DFT results

We ran DFT-PBEsol on BaSrPdGa intermetallic in #160 (under 6 GPa) and found that its calculated band gap is 0.0 eV.

We ran TASK on PbHg₂ZnS₄ (lead mercury zinc sulfide) in #25 (remark: doubtful) and found that its hole effective mass m_h* harmonically averaged over directions is 0.791 m_0.

When Na₂ThAs₂ (sodium thorium arsenide) in #164 is calculated with r2SCAN+SOC, the formation energy per atom is -1.1 eV per atom.

When AlN (aluminum nitride) in #136 (-1% isotropic strain within the (110) plane) is calculated with DFT-r2SCAN, the perpendicular strain ε_⊥ along the (110) normal is 0.584 %.